HSE06 gives Cu on Hf's site in monoclinic HfO2 (space group P21/c) (remark: this charge state isn't settled) a nearest-neighbor Cu-O distance (charge state +3) of 1.76 Å and an off-centre displacement of the Cu atom at charge +3 of 0.90 Å.
HSE06 gives a substitutional Cu impurity at the Sn site (Cu_{Sn}) in ordered inverse spinel zinc orthostannate (space group P4₁22) (remark: this charge state isn't settled) a nearest-neighbor Cu-O distance (charge state +1) of 1.98 Å, an off-centre displacement of the Cu atom at charge +1 of 0.11 Å, a nearest-neighbor Cu-O distance (charge state 0) of 1.91 Å, an off-centre displacement of the Cu atom at charge 0 of 0.07 Å, a nearest-neighbor Cu-O distance (charge state -1) of 1.97 Å and an off-centre displacement of the Cu atom at charge -1 of 0.02 Å.
HSE06 predicts that Cu on Hf's site in HfZrO4 (space group P-1) (an ordered alloy) (remark: this charge state isn't settled) has a nearest-neighbor Cu-O distance (charge state +3) of 1.80 Å and an off-centre displacement of the Cu atom at charge +3 of 0.65 Å.